DFT results

Fe4PdPt3 [C222] | PBEsol+DMFT | max. long-lived d moment (PM state): 2.729 Bohr magnetons | highest instantaneous on-site magnetic moment of the d electrons: 2.908 Bohr magnetons
MoVS3Se [P3m1] | PBEsol+DMFT | max. long-lived d moment (PM state): 0.498 Bohr magnetons | highest instantaneous on-site magnetic moment of the d electrons: 1.817 Bohr magnetons | quasiparticle mass renormalization: 1.473
intermetallic Ti2AgPdGa2 [P-6m2, hexagonal] | PBEsol+DMFT | max. long-lived d moment (PM state): 0.310 Bohr magnetons | highest instantaneous on-site magnetic moment of the d electrons: 1.666 Bohr magnetons | quasiparticle mass renormalization: 1.265
La2Ni2O3N [Fmmm, orthorhombic] | PBEsol+DMFT | max. long-lived d moment (PM state): 0.349 Bohr magnetons | highest instantaneous on-site magnetic moment of the d electrons: 1.044 Bohr magnetons | quasiparticle mass renormalization: 2.049
Sr2RuRhSi2 [P-4m2] | PBEsol+DMFT | max. long-lived d moment (PM state): 0.073 Bohr magnetons | highest instantaneous on-site magnetic moment of the d electrons: 1.385 Bohr magnetons | quasiparticle mass renormalization: 1.031
CuGaW2O6 (copper gallium tungsten oxide) [R3, rhombohedral], +0.8% biaxial strain in the (0001) plane | PBEsol+DMFT | max. long-lived d moment (PM state): 0.001 Bohr magnetons | highest instantaneous on-site magnetic moment of the d electrons: 0.212 Bohr magnetons | quasiparticle mass renormalization: 1.000
intermetallic MgHf2Ti [P4/mmm, tetragonal] | PBEsol+DMFT | max. long-lived d moment (PM state): 0.082 Bohr magnetons | highest instantaneous on-site magnetic moment of the d electrons: 1.619 Bohr magnetons | quasiparticle mass renormalization: 1.034
intermetallic NiAg7 [Fm-3m, cubic] | PBEsol+DMFT | max. long-lived d moment (PM state): 0.457 Bohr magnetons | highest instantaneous on-site magnetic moment of the d electrons: 0.987 Bohr magnetons | quasiparticle mass renormalization: 1.787
intermetallic Ni5Sn [Cmmm, orthorhombic] | PBEsol+DMFT | max. long-lived d moment (PM state): 0.192 Bohr magnetons | highest instantaneous on-site magnetic moment of the d electrons: 1.014 Bohr magnetons | quasiparticle mass renormalization: 1.816
AgMnInS3 (silver manganese indium sulfide) [P1, triclinic], +1% biaxial strain in the (001) plane | PBEsol+DMFT | max. long-lived d moment (PM state): 4.718 Bohr magnetons | highest instantaneous on-site magnetic moment of the d electrons: 4.748 Bohr magnetons
CaVZnF6 [P312], +3.6% biaxial strain in the (0001) plane, other dimensions held | PBEsol+DMFT | max. long-lived d moment (PM state): 2.988 Bohr magnetons | highest instantaneous on-site magnetic moment of the d electrons: 3.016 Bohr magnetons
MgNiSb (magnesium nickel antimonide) [F-43m, cubic], on the lattice of InNiSb | PBEsol+DMFT | max. long-lived d moment (PM state): 0.085 Bohr magnetons | highest instantaneous on-site magnetic moment of the d electrons: 0.927 Bohr magnetons | quasiparticle mass renormalization: 1.285
Sr2Au2NiO2Se2 [I4/mmm, tetragonal] | PBEsol+DMFT | max. long-lived d moment (PM state): 1.804 Bohr magnetons | highest instantaneous on-site magnetic moment of the d electrons: 1.862 Bohr magnetons
intermetallic VAu [P4/nmm, tetragonal] | PBEsol+DMFT | max. long-lived d moment (PM state): 0.652 Bohr magnetons | highest instantaneous on-site magnetic moment of the d electrons: 2.022 Bohr magnetons | quasiparticle mass renormalization: 1.636
TiSiC2 [P-4m2], -2% uniaxial strain along [001] | PBEsol+DMFT | max. long-lived d moment (PM state): 0.000 Bohr magnetons | highest instantaneous on-site magnetic moment of the d electrons: 1.461 Bohr magnetons
VPbO2 (vanadium lead oxide) [R-3m, rhombohedral], +1% uniaxial strain along [1-100] | PBEsol+DMFT | max. long-lived d moment (PM state): 1.948 Bohr magnetons | highest instantaneous on-site magnetic moment of the d electrons: 2.163 Bohr magnetons